First-principles data

At the WC level, Pd2CuAl in I4/mmm, no. 139 shows a near-Fermi-level density of states (DOS, window half-width ≈ 0.2 eV) of 0.243 states/eV per atom and a Fermi velocity averaged over the Fermi surface of 9.803 10⁵ m/s.

According to PBEsol, Y3NiAl3 in P-1, no. 2 (remark: doubtful: it relaxed to a cell whose proportions differ from the given one's by over 8%) has a near-Fermi-level density of states (DOS, window half-width ≈ 0.4 eV) of 0.860 states/eV per atom.

At the r2SCAN level, a WAs(110) slab in I41md, no. 109 (slab thickness = 4.7 Å) shows an average nearest-neighbour interatomic distance of 2.522 angstrom, an extent of the slab's atomic coordinates along the surface normal of 3.974 angstrom and a minimum atomic pair distance r_min of 2.478 angstrom.

According to r²SCAN+D3(BJ)-ATM, P(O) (next to 1 Hf, 2 La and 1 Sr) in SrLa2HfO6 in R3, no. 146 (1 out of 18) has a net spin magnetization integrated over the cell of 1 μB and a largest on-site spin moment of 0.583 μB.

At the HSE06 level, a neutral Hf vacancy (next to 3 S and 3 Se) in a sheet of Hf2S3Se (36-atom cell) (remark: doubtful) shows an EA of 6.6 eV.

At the r²SCAN+rVV10 level, Re(Bi) in alpha-bismuth selenide (1 out of 14) (remark: doubtful: the moment doesn't fit the electron count, so bands are partly filled on this k-mesh) shows a net spin magnetization integrated over the cell of 2.222 μB and a largest on-site spin moment of 1.511 μB.

At the AM05 level, Pb2Sb2O4ICl in Amm2, no. 38 shows a direction-averaged hole mass m_h (harmonic mean) of 2.363 m_0 and a mixing energy relative to PbSbO2I and PbSbO2Cl in the Cmcm structure of 13.57 meV per atom.

According to PET-OMat-S (machine-learned potential), InAl3Sb3As in P1, no. 1 has a volume of 30 Å³ per atom.

At the HISS level, the (100) surface of Fe4Co3Pd in I4/mmm (7.7 Å film) shows a magnetic moment per atom of 2.4 Bohr magnetons per atom.

According to r2SCAN, a Sc4RhNi2(0001) slab in R-3m, no. 166 (slab thickness = 21.6 Å) has a near-Fermi-level density of states (DOS, window half-width ≈ 0.2 eV) of 0.508 states/eV per atom.

At the LDA level, Ag(Pb) in Ca5Pb3 in P63/mcm, no. 193 (1 out of 12) shows a near-Fermi-level density of states (DOS, window half-width ≈ 0.4 eV) of 0.589 states/eV per atom.

At the WC level, Mg7InSn2 in I4/mmm, no. 139 shows a calculated VBM–CBM gap of 0.0 eV.

According to HSE06, a Ge5S2Se2Te(11-20) slab in R3m, no. 160 (slab thickness = 3.9 Å) has a calculated VBM–CBM gap of 1.6 eV.

At the MACE-MPA-0 (machine-learned potential) level, neutral In(i) in InGaP2 in Cm, no. 8 (pure-element reservoirs, 32-atom supercell) shows a formation enthalpy of 2.7 eV.

According to PET-OMat-S (machine-learned potential), Pt2SnGeSe2 in P21, no. 4 has a polycrystalline shear modulus in the Voigt-Reuss-Hill approximation of 52.68 GPa, a polycrystalline Young's modulus (Hill) of 135.9 GPa, a Γ-point frequency of the computational cell's topmost phonon branch of 217.2 cm^-1, a mixing energy relative to PtSnSe and PtGeSe in the Pca21 structure of 18.28 meV per atom, a Hill-averaged Poisson ratio of 0.290 and a longitudinal sound velocity v_l (polycrystalline) of 4.198 km/s.

According to PBEsol, a Hf4PdCu(110) slab in P4/mmm, no. 123 (slab thickness = 4.5 Å) has a WF of 3.9 eV.

According to r2SCAN, an AuGaSe2(010) slab in Pna21, no. 33 (slab thickness = 12.8 Å) has an EA of 3.8 eV.

At the HSE06+D3(BJ) level, ScHCl in R-3m shows a calculated VBM–CBM gap of 0.0 eV.

According to r²SCAN+D3(BJ), neutral V(Ga) (site 2 of 6) in Ga6Al2AsSb7 in P3m1, no. 156 (calculated in a cell of 48 atoms) (remark: doubtful: the moment doesn't fit the electron count, so bands are partly filled on this k-mesh) has a net spin magnetization integrated over the cell of 0.778 μB and a largest on-site spin moment of 0.158 μB.

According to mBEEF, neutral V(In) in Pd2InO4 in I41/a, no. 88 (pure-element reservoirs, 28-atom supercell) (remark: doubtful: it includes the strain energy of another functional's geometry) has a formation enthalpy of 7.6 eV.

At the r²SCAN+rVV10 level, a RuNi4Al5(110) slab in P4/mmm, no. 123 (slab thickness = 8.3 Å) shows a near-Fermi-level density of states (DOS, window half-width ≈ 0.2 eV) of 0.544 states/eV per atom.

At the HSEsol level, a Ti7Nb3(010) slab in C2/m, no. 12 (slab thickness = 9.2 Å) (remark: doubtful: it includes the strain energy of another functional's geometry) shows an E_surf of 2.2 J/m².

According to MS1, the (11-20) surface of Ti2GaC in R-3m (6.1 Å film) (remark: doubtful: it includes the strain energy of another functional's geometry) has an E_surf of 2.5 J/m².

At the PBEsol level, a MgAl2GeO6(010) slab in C2/c, no. 15 (slab thickness = 10.2 Å) shows an E_surf of 1.5 J/m².